DFT results

crystal	symmetry	case	functional	remark	result
zinc-blende GeSi	No. 216	Rh substituting for Ge (RhGe), ordered model, neutral, 1 unpaired electron	r2SCAN + T-matrix	not checked against measurements; leaves out scattering by the defect's spin or reorientation; rough, as its electronic state depends on the k-points; the real, disordered material conducts heat much less well	minimum resonant phonon-scattering frequency, sharp or broad, from the phase shifts δ(ω) 1.6 THz
amorphous HfO2 after 2.5 per nm² O-to-2 Br replacements on the bare surface	-	recoil ejection of Hf from the surface, kick along the outward normal to the Hf atom, which has 3 Hf-O and 4 Hf-Br bonds to the surface and lies 1.62 Å below the highest atom, 1.19 nm² cell at 0 K, one trajectory after a recoil of 12.24 eV, the departing fragment being the kicked atoms with any ligands that hung on them, less any that have broken away	r2SCAN molecular dynamics	may be off, as the trajectory didn't conserve energy well; a learned potential made the glass	sum of the atomic-sphere magnetic moments of the departing fragment at 335.92 fs 0.00 Bohr magnetons; sum of the atomic-sphere magnetic moments of the departing fragment at 434.92 fs 0.00 Bohr magnetons; sum of the atomic-sphere magnetic moments of the departing fragment at 710.91 fs 0.00 Bohr magnetons; sum of the atomic-sphere magnetic moments of the departing fragment at 848.9 fs 0.00 Bohr magnetons
InP	F-43m	ordered alloy with Te on 1 of 8 P sites, neutral In8P7Te cell of symmetry F-43m, in tension along [111], other stresses relaxed	r2SCAN	-	separation of the indium–phosphorus neighbours most extended by the load at 12.5% applied tensile strain 2.867 Å; separation of the indium–phosphorus neighbours most extended by the load at 15% applied tensile strain 2.975 Å; separation of the indium–phosphorus neighbours most extended by the load at 16.7% applied tensile strain 3.089 Å; separation of the indium–phosphorus neighbours most extended by the load at 17.5% applied tensile strain 3.134 Å; separation of the indium–phosphorus neighbours most extended by the load at 18.8% applied tensile strain 3.246 Å; separation of the indium–phosphorus neighbours most extended by the load at 20% applied tensile strain 3.406 Å
antipolar Pbca phase of ZrO2 with Zn substituted on 3.12% of the cation sites and 1.56% of the O sites vacant for charge compensation	-	clamped to the polar phase's (111) plane at +2% biaxial strain, in its own lowest orientation, one quasi-random Zr31ZnO63 cell	r2SCAN+rVV10	not checked against measurements	calculated band-gap energy (counting any defect levels) 3.86 eV
Ta_Zr in a-Zr41Si11N48	-	mean over sites	PBEsol on r2SCAN geometries	not checked against measurements; a learned potential made the glass	substitution energy relative to bulk Ta and bulk Zr 0.97 eV
In-Ga-Zn oxide (amorphous, 2:3:1 metal atomic ratio)	-	O atom (neighbours Ga at 1.91 Å (which has 4 O), In at 2.14 Å (5 O), In at 2.38 Å (6 O), In at 2.39 Å (6 O)), defect-free, quenched sample 5, 1 eV broadening, energy scale calibrated to ZnO's measured peak	r2SCAN with a full core hole	such values missed their lab check; a learned potential made the glass	O K-edge absorption threshold (taken at a cross-section of 0.25 Mb) 531.84 eV; centre of gravity of the oxygen K-edge X-ray absorption spectrum over 528–548 eV 538.31 eV; energy position of peak 1 of 3 in the O K-edge X-ray absorption near-edge structure 533.3 eV; photon energy of O K-edge absorption peak 2 of 3 539.2 eV; energy of the 3rd of 3 peaks in the O K-edge XAS spectrum 541.6 eV
alpha-Al2O3	-	Ga–Si complex (GaAl–SiAl), charge -1, atom: Ga with 6 O at 2.10 to 2.58 Å, part of the defect	r2SCAN	-	net Bader charge on Ga in the ground state 0.81 e
Mn monomer on bare InAs(110)	-	-	r2SCAN+rVV10	this method missed its lab check on metal adatoms; a lower site may have been missed; the adatom is metastable, as it's lower once it enters or rearranges the surface	adsorption energy relative to the free atom (negative = bound) -2.363 eV
hexagonal CdSe	No. 186	wurtzite structure, in tension along [0001], other stresses relaxed	r2SCAN	-	separation of the cadmium–selenium neighbours most extended by the load at 12.5% applied tensile strain 2.831 Å; separation of the cadmium–selenium neighbours most extended by the load at 15% applied tensile strain 2.915 Å; separation of the cadmium–selenium neighbours most extended by the load at 16.5% applied tensile strain 2.981 Å; separation of the cadmium–selenium neighbours most extended by the load at 17.5% applied tensile strain 3.028 Å; separation of the cadmium–selenium neighbours most extended by the load at 18.1% applied tensile strain 3.074 Å; separation of the cadmium–selenium neighbours most extended by the load at 18.8% applied tensile strain 3.118 Å
clean, stepped (001) surface of silicon (2×1, SB steps, rebonded edge)	-	reaction SbH3(g) → SbH2* + H* (dissociative adsorption) at the two atoms of the upper terrace's last dimer (bare Si and bare Si), 4.73 nm² cell	r2SCAN+rVV10	not checked against measurements; the steps were kept buckled, though a level form with spins is lower in some methods	ΔE_rxn from the separated reactants to the product -2.52 eV
bare TiN(100)	-	N atom (bonded to 2 C and Hf, and to Ti of the surface; one of 3 alike) of intact adsorbed Hf(NEtMe)4, coverage 0.56 per nm²	r2SCAN+rVV10	-	r(N-C) 1.47 Å; r(N-Hf) 2.20 Å; N–Ti bond length to the surface 2.38 Å; height z (z = 0 at the top heavy atom of the adsorbate-free surface) 2.3 Å
amorphous indium-zinc oxide (5:1 In:Zn)	-	O atom (bonded to 3 In and 1 Zn at 2.10 to 2.12 Å), defect-free, quenched sample 5	HSE06 on r2SCAN geometries	such values missed their lab check; a learned potential made the glass	¹⁷O quadrupole coupling constant (C_Q) -2.10 MHz
amorphous In-Ga-Zn oxide (In:Ga:Zn = 4:1:1)	-	O atom (bonded to 2 In, 1 Ga and 1 Zn; 3.66 Å from the defect) at an O vacancy holding one H (charge -1; as H on metal; the missing O was bonded to 2 In, 1 Ga and 1 Zn; nearest metals Zn at 2.0 Å, In at 2.2 Å, In at 2.3 Å, Ga at 2.5 Å and Ga at 3.3 Å)	r2SCAN	such values missed their lab check; a learned potential made the glass; it may ionize in a larger cell; metals trap two of the electrons, and in HSE06 such forms are almost never as stable as charge +1	¹⁷O quadrupole coupling constant (C_Q) -1.85 MHz; quadrupolar asymmetry 0.31
crystalline InAs (F-43m) containing 6.25 N_As impurities per hundred As sites (1.1×10²¹ cm⁻³)	-	periodic array of neutral dopants, at the undoped r2SCAN+rVV10 lattice, no spin-orbit coupling	TASK on r2SCAN geometries	not checked against measurements	shift of the lowest split CBM level upon doping -0.568 eV; fraction of conduction-band-edge spectral weight in the lowest of the split levels 83 %; conduction band edge shift ΔE_c on doping (second-lowest split level) 1.879 eV; spectral weight (split conduction band edge, 2nd-lowest level) 14 %
Ni2Si	Pnma	free-standing 1.23 nm thick (100) film, 30 atomic layers, both faces Ni-terminated and cut 0.63 Å above the next Ni layer	r2SCAN	-	DOS at E_F 0.489 states/(eV atom)
Mo	Im-3m	Cu-Cl pair (Cu on Mo's site and Cl on Mo's site), 108-site supercell, 4.12 Å apart, on lattice sites 4.46 Å apart, sharing 3 host neighbours	r2SCAN	-	minimum Cl-Mo distance 2.49 Å; distance of the chlorine atom from its nominal lattice position 0.47 Å